DFT results

Ni6GeSi (P4/mmm, No. 123), -1% strain applied along the [001] axis
functional: r²SCAN
remark: doubtful
density of states within about 0.2 eV of the Fermi level: 0.492 states/eV per atom

gold tungsten oxide Au4WO4 (I4/mmm, No. 139)
functional: r²SCAN
density of states within about 0.2 eV of the Fermi level: 0.443 states/eV per atom

RhIrNiAl intermetallic (R3m, No. 160)
functional: DFT-LDA
density of states within about 0.2 eV of the Fermi level: 1.327 states/eV per atom

InGaNAs (P3m1, No. 156), biaxially strained by +2.4% in the (0001) plane
functional: PBE+SOC
density of states within about 0.2 eV of the Fermi level: 0.272 states/eV per atom
mean Fermi velocity: 3.703 10⁵ m/s

CeLaZn4 intermetallic (Imm2, No. 44)
functional: GGA-PBEsol
remark: doubtful
density of states within about 0.2 eV of the Fermi level: 1.533 states/eV per atom
spin polarisation near the Fermi level: 30.87 %

AuPb4 intermetallic (Ccce, No. 68), strained +3.6% in shear between [100] and [001]
functional: r²SCAN
density of states within about 0.2 eV of the Fermi level: 0.472 states/eV per atom

Pt3Ag5 intermetallic (Pm, No. 6)
functional: GGA-PBE
density of states within about 0.2 eV of the Fermi level: 0.502 states/eV per atom

HfCo2PdSi4 (Pm), -2.25% biaxial strain in the (010) plane
functional: PW91
density of states within about 0.2 eV of the Fermi level: 0.482 states/eV per atom

Pt3PdSiGe3 (Pm, No. 6), using the Pt3NiSiGe3 cell parameters
functional: GGA-PBEsol
density of states within about 0.2 eV of the Fermi level: 0.245 states/eV per atom

bcc Ga (Im-3m, No. 229)
functional: r²SCAN
density of states within about 0.2 eV of the Fermi level: 0.383 states/eV per atom
energy relative to the Cmce structure: 169.3 meV/atom

tin arsenide Sn4As3 (R-3m, No. 166)
functional: MS2
remark: doubtful
density of states within about 0.2 eV of the Fermi level: 0.321 states/eV per atom

tungsten telluride WTe2, 2D sheet
functional: GGA-PBEsol
density of states within about 0.2 eV of the Fermi level: 0.169 states/eV per atom

ScNbSb2Cl2 (P-6m2, No. 187), using the ScNbAs2Cl2 cell parameters
functional: PBE+D3(BJ)
density of states within about 0.2 eV of the Fermi level: 0.648 states/eV per atom

titanium hafnium molybdenum silicide Ti2HfMoSi4 (Pmm2, No. 25)
functional: vdW-DF-cx
density of states within about 0.2 eV of the Fermi level: 0.482 states/eV per atom

hafnium titanium nickel silicide Hf2TiNiSi4 (Pm, No. 6)
functional: GGA-PBEsol
density of states within about 0.2 eV of the Fermi level: 0.533 states/eV per atom

NiSb (F-43m)
functional: GGA-PBEsol
density of states within about 0.2 eV of the Fermi level: 0.805 states/eV per atom
mean Fermi velocity: 7.017 10⁵ m/s
energy relative to the P63/mmc structure: 548.5 meV/atom

niobium tungsten silicide NbW2Si6 (C222, No. 21), +2% strain applied along the [100] axis
functional: PW91
density of states within about 0.2 eV of the Fermi level: 0.249 states/eV per atom

CaIn2Si2 (P4mm), +1% biaxial strain in the (001) plane
functional: rSCAN
remark: doubtful
density of states within about 0.2 eV of the Fermi level: 0.165 states/eV per atom

B2 ScAl, (001) plane strained biaxially by -1.5%, remaining dimensions unchanged
functional: GGA-PBEsol
density of states within about 0.2 eV of the Fermi level: 0.389 states/eV per atom
mean Fermi velocity: 4.483 10⁵ m/s
energy relative to the unstrained cell: 4.678 meV/atom
mean in-plane stress, positive in tension: -2.788 GPa

Rb2Ba3Sr3 intermetallic (R3m, No. 160)
functional: r²SCAN
density of states within about 0.2 eV of the Fermi level: 1.453 states/eV per atom

tungsten aluminum nitride W2AlN3 (Immm, No. 71), under an applied pressure of 12 GPa
functional: GGA-PBEsol
density of states within about 0.2 eV of the Fermi level: 0.248 states/eV per atom

hafnium niobium nitride Hf2Nb3N5 (R-3m, No. 166), under an applied pressure of 20 GPa
functional: r²SCAN
density of states within about 0.2 eV of the Fermi level: 0.360 states/eV per atom

PbSnO2S (Amm2, No. 38)
functional: GGA-PBE
remark: doubtful
density of states within about 0.2 eV of the Fermi level: 0.077 states/eV per atom

Mg5In intermetallic (P-62m, No. 189), +0.75% strain applied along the [0001] axis
functional: GGA-PBE
remark: doubtful
density of states within about 0.2 eV of the Fermi level: 0.459 states/eV per atom